Within r2SCAN on HSE06 geometries, Sc on Zr's site next to Sc on Zr's site in monoclinic ZrO2 (space group P21/c) (charge -1, spin 1/2, about C1 symmetry) (remark: this charge is never the stable one) is found to have a net spin on all the O atoms of 1.04 electrons, a net spin on all the Sc atoms of -0.02 electrons and a net spin on all the Zr atoms of -0.02 electrons.